{"formula": "Mg2Si(110)/AlSb(110) interface", "xc": "r2SCAN+rVV10 with HSE06 band edges", "valence offset (film less substrate) [eV]": 0.29, "conduction offset (film less substrate) [eV]": -0.73}
{"formula": "1L MoSe2/PtTe2 interface", "xc": "r2SCAN+rVV10 with HSE06 band edges", "remark": "this method failed a lab check: a barrier's change between two contacts, against spectra", "electron barrier [eV]": 0.628, "hole barrier [eV]": 1.177}
{"formula": "NbRu(111) on top of CoGa3(111)", "xc": "r2SCAN+rVV10", "work of separation [J/m²]": 4.37, "shortest distance across [Å]": 2.47, "contact potential [eV]": 0.11}
{"formula": "a-SiO2/largely crystalline HfO2 with a dipole layer of mixed oxide, 50% Al plus 50% In", "xc": "r²SCAN", "remark": "a learned potential made the glass", "threshold shift [V]": 0.037, "added thickness [Å]": 2.180, "energy per cation from its crystalline oxide [eV]": 0.444}
{"formula": "Rh on CdSe(0001)", "xc": "r2SCAN with HSE06 band edges", "remark": "this method failed a lab check: a barrier's change between two contacts on one III–V crystal; this method failed a lab check: a barrier's change between two nitrides or other such compounds on Si or Ge", "electron barrier [eV]": -0.15, "hole barrier [eV]": 1.57}
{"formula": "Ge/MgS heterojunction (substrate: Ge(110))", "xc": "HSE06 + spin-orbit coupling", "remark": "this method failed a lab check: barrier for electrons", "electron barrier from the first layer into the second [eV]": 0.501}
{"formula": "Ag3In on AlN(0001)", "xc": "r2SCAN with HSE06 band edges", "remark": "this method failed its lab check", "electron barrier [eV]": 2.33, "hole barrier [eV]": 3.28}
{"formula": "LaCuO2(01-12) on top of InP(100)", "xc": "r2SCAN+rVV10", "work of separation [J/m²]": 0.90, "shortest distance across [Å]": 2.20, "interface dipole [eV]": -1.22}
{"formula": "PrMg2(110) contact to CuAlTe2(110)", "xc": "r2SCAN+rVV10 with HSE06 band edges", "remark": "this method failed a lab check: a barrier's change between two metals on one substrate; 4f levels left out", "electron barrier [eV]": 1.07, "hole barrier [eV]": 1.04}
{"formula": "Mo3Sc/a-ZrO2 stack", "xc": "r2SCAN with HSE06 band edges", "remark": "a learned potential made the glass; doubtful", "hole barrier [eV]": 4.207}
{"formula": "largely disordered Ba3Al/a-HfSiO4 stack, with 4.5 interfacial O atoms per nm²", "xc": "r²SCAN", "remark": "a learned potential made the glass", "work function of the parted electrode [eV]": 2.362}
{"formula": "CuGaTe2(110)/AlSb(110) interface", "xc": "r2SCAN+rVV10", "remark": "this method missed its lab check", "conduction offset (film less substrate) [eV]": -0.39}
{"formula": "AlAs0.0625Sb0.9375/GaSb on GaSb(001)", "xc": "HSE06 + spin-orbit coupling", "electron barrier from the first layer into the second [eV]": -0.419, "hole barrier from the first layer into the second [eV]": -0.493, "calculated first layer's gap [eV]": 1.502, "calculated second layer's gap [eV]": 0.589}
{"formula": "SnSb2Te4(0001)/GeS(100) interface", "xc": "r2SCAN+rVV10 with HSE06 band edges", "valence offset (film less substrate) [eV]": 0.38, "conduction offset (film less substrate) [eV]": -1.09}
{"formula": "Fe(110) on V2C(111) (ζ-Fe2N structure)", "xc": "r2SCAN+rVV10", "work of separation [J/m²]": 4.02, "work of adhesion (at most twice the metal's surface energy) [J/m²]": 4.02, "contact angle [degrees]": 65, "spacing [Å]": 0.95}
{"formula": "Cu(111) in contact with MgAl2O4(001)", "xc": "r2SCAN+rVV10", "remark": "this method failed a lab check: a work of adhesion's change between two substrates", "work of separation [J/m²]": 0.72, "work of adhesion (at most twice the metal's surface energy) [J/m²]": 0.72, "contact angle [degrees]": 128}
{"formula": "a-Al0.7Mg0.3O1.35 on a GaAs substrate", "xc": "dielectric-dependent PBE0", "remark": "a learned potential made the glass; this method failed its lab check", "calculated insulator gap [eV]": 6.956}
{"formula": "Cu2SnTe3(010) on top of GdAlO3(001)", "xc": "r2SCAN+rVV10", "shortest distance across [Å]": 2.00, "interface dipole [eV]": 0.20}
{"formula": "a-Ge0.8Sc0.2O1.9 on a 4H-SiC substrate", "xc": "dielectric-dependent PBE0", "remark": "a learned potential made the glass", "calculated insulator gap [eV]": 6.281}
{"formula": "YPt2/Si(111) interface", "xc": "r²SCAN", "interface energy [J/m²]": -0.77}
{"formula": "Pnma Sr2Sn(100) on C2/c Ta2O5(100)", "xc": "r2SCAN+rVV10 with HSE06 band edges", "valence offset (film less substrate) [eV]": 4.56, "conduction offset (film less substrate) [eV]": 0.40}
{"formula": "Rh(100) on top of Si(100)", "xc": "r2SCAN+rVV10", "shortest distance across [Å]": 2.30, "interface dipole [eV]": 0.10}
{"formula": "Mo/GaN(0001) interface", "xc": "r2SCAN with HSE06 band edges", "remark": "this method failed its lab check", "electron barrier [eV]": 0.40, "hole barrier [eV]": 2.75}
{"formula": "Co(0001) in contact with MgGa2O4(001)", "xc": "r2SCAN+rVV10", "remark": "this method failed a lab check: a work of adhesion's change between two substrates", "work of separation [J/m²]": 1.03, "work of adhesion (at most twice the metal's surface energy) [J/m²]": 1.03, "contact angle [degrees]": 127}
{"formula": "P6/mmm TiB2(0001) on P63/mmc SrIn2P2(0001)", "xc": "r2SCAN+rVV10", "shortest distance across [Å]": 2.62, "interface dipole [eV]": 0.81}
{"formula": "a-Zn0.6Y0.4O1.2 on a 1L WS2 substrate", "xc": "r2SCAN with hybrid band edges", "remark": "a learned potential made the glass; this method failed its lab check", "electron barrier [eV]": 1.341, "hole barrier [eV]": 0.764}
{"formula": "NbRh3(100) on top of TiSi2(010) (Cmcm)", "xc": "r2SCAN+rVV10", "work of separation [J/m²]": 4.85, "shortest distance across [Å]": 2.28, "contact potential [eV]": -0.66}
{"formula": "PdAs2(111) on top of AgYTe2(101)", "xc": "r2SCAN+rVV10", "remark": "this method failed a lab check: work of separation", "work of separation [J/m²]": 1.17}
{"formula": "Ge2Sb2Te5(0001)/t-ZrO2(101) interface", "xc": "r2SCAN+rVV10 with HSE06 band edges", "valence offset (film less substrate) [eV]": 3.55, "conduction offset (film less substrate) [eV]": -1.81}
{"formula": "Re3B/SiGe(110) interface", "xc": "r2SCAN with HSE06 band edges", "remark": "this method failed its lab check", "electron barrier [eV]": 0.60, "hole barrier [eV]": 0.43}
{"formula": "ThGe(100) on top of Ag2O(100)", "xc": "r2SCAN+rVV10", "shortest distance across [Å]": 1.91}
{"formula": "NaCl(110) on top of InS(100)", "xc": "r2SCAN+rVV10", "work of separation [J/m²]": 0.20, "shortest distance across [Å]": 2.81, "interface dipole [eV]": -1.13}